Simulation summary

Q: What does r2SCAN give for Al1 C2 Nb3 in P6<sub>3</sub>/mmc?
A: The ρ is 6.79 g/cm3, the E<sub>compound</sub> − E<sub>competing</sub> phases is 0 meV per atom, the cohesive energy (E<sub>coh</sub>) is 6.99 eV per atom and the density of states at the Fermi level is 0.24 per eV per atom.

Q: What does r2SCAN+U give for O6 Sn1 Ti1 V1 in P4<sub>2</sub>nm?
A: The ρ is 5.37 g/cm3 and the E<sub>compound</sub> − E<sub>competing</sub> phases is 31 meV per atom.

Q: What does r2SCAN give for a neutral nitrogen vacancy defect in Cs1 Hf2 N3 in P-3m1?
A: The ΔM<sub>tot</sub> per vacancy is 0.00 μ_B.

Task: estimate the band alignment in G0W0 (on r2SCAN's bands) result for the (001) facet of Cd7 Cl1 H1 O1 S6 Se2 Zn2 in P2<sub>1</sub>/m.
Answer: IP (G0W0) 8.03 eV and EA (G0W0) 5.46 eV

Q: What does r2SCAN give for Cu4 N20 Y5 Zr10 in C2/m?
A: The volume is 13.9 Å^3/atom.

Task: estimate the r2SCAN+rVV10 result for Rh6 Ru1 Te8 in P-3m1.
Answer: rigidity modulus 41 GPa and Young's modulus of elasticity 111 GPa

Task: estimate the r2SCAN result for Al2 Ga2 Nb1 Zr1 in C2/m.
Answer: volume 17.0 Å^3/atom

Task: estimate the r2SCAN result for the (100) facet of Pt8 Re1 in I4/mmm.
Answer: surface energy σ 1.97 J/m^2